DFT results

GGA-PBEsol predicts that MgZn3Te4 [P-43m] (-1.5% biaxial strain in the (110) plane) (remark: without LO-TO splitting) has a highest Γ-point phonon frequency of 274 cm-1.
HISS gives MgGa2SnN4 [Pmm2] (remark: without LO-TO splitting) a highest Γ-point phonon frequency of 754 cm-1.
GGA-PBEsol predicts that TiVGe [I4/mmm] (remark: without LO-TO splitting) has a highest Γ-point phonon frequency of 326 cm-1.
GGA-PBEsol gives TaNb2Mo3 [Cmmm] (remark: without LO-TO splitting) a highest Γ-point phonon frequency of 253 cm-1.
SevenNet-0 (machine-learned potential) gives Nb2Ga [I4/mmm] (remark: without LO-TO splitting) a highest Γ-point phonon frequency of 166 cm-1.
GGA-PBEsol gives Hg3BeSeTe3 [Pmm2] (remark: without LO-TO splitting) a highest Γ-point phonon frequency of 447 cm-1.
r2SCAN+rVV10 gives Sn2ZrS2Se4 [P-3m1] (at the lattice parameters of Sn2TiS2Se4) (remark: without LO-TO splitting) a highest Γ-point phonon frequency of 336 cm-1.
SevenNet-l3i5 (machine-learned potential) predicts that HfTiGe [I4/mmm] (remark: without LO-TO splitting) has a highest Γ-point phonon frequency of 265 cm-1.